Computed values

tetragonal V2CrNi in P4/mmm, No. 123 was studied in r2SCAN meta-GGA, where its N(E_F) equals 0.53 per eV per atom.